crystal  symmetry  system  theory  heat of formation [eV per atom]  observed
TlHg2SbTe4  R-3m  -  r2SCAN+rVV10  -0.17  -
Fe8Si3O16  Pm  -  HSE  -2.05  -
Ca5CdPb3  P-62m  non-spin-polarized  r²SCAN  -0.61  -
Ag7V2O2Br9  Immm  -  r2SCAN+U+rVV10  -0.80  -
CeThN3  R-3m  -  r²SCAN  -1.45  -
Na2CaZn3As4  Imm2  -  r2SCAN+rVV10  -0.63  -
RbNa2ScF6  R3  -  r²SCAN  -3.52  -
LiNi2Ga  I4/mmm  -  GGA-PBE  -0.34  -
LiCoMnO4  Imma  -  GGA-PBE  -1.64  -
Sc2Cm4O9  C2/m  -  r²SCAN  -3.59  -
Pt2CuAl  P4/mmm  -  r²SCAN  -0.75  -
LaNi3CuAl  P2/m  -  r²SCAN  -0.37  -
MnCo3  Pmmn  -  r²SCAN  0.07  -
TlBa2IO6  Fm-3m  -  r²SCAN  -1.66  -
Cr2Be3B  P63/mmc  -  r²SCAN  -0.22  -
ReMn6Ir6  P4/mmm  -  r²SCAN  -0.41  -
K2NaAu3Bi2  R3m  -  r2SCAN+rVV10  -0.37  -
SrMg2P2  I4/mmm  -  LAK  -0.96  -
Li2OsNbO6  R-3  -  r²SCAN  -2.11  -
Rb2Al2Se3S  C2  -  HSEsol  -1.27  -
GaTaF6  R-3  -  r²SCAN  -3.04  -
V3Ni5Be8  I4/mmm  -  r2SCAN+rVV10  -0.27  -
Np2MoO7  Cmcm  -  r²SCAN  -2.97  -
BaPtN  Cmcm  -  r2SCAN+rVV10  -0.63  -
FeI2  P-3m1  -  r2SCAN+U+rVV10  -0.43  formation enthalpy = -113 kJ/mol (298 K)
Tl2SnTe2  Cm  -  r2SCAN+rVV10  -0.29  -
RhTeCl  Pmmn  -  r2SCAN+rVV10  -0.65  -
Tl3ScF6  Fm-3m  -  r²SCAN  -2.82  -
Mn2NiGe2  Pmma  -  r²SCAN  -0.22  -
FeTa4S8  P63/mmc  -  GGA-PBEsol  -1.13  -
Te6ICl2  Cm  -  r2SCAN+rVV10  -0.23  -
pyrochlore Y2V2O7  -  -  r²SCAN  -3.25  -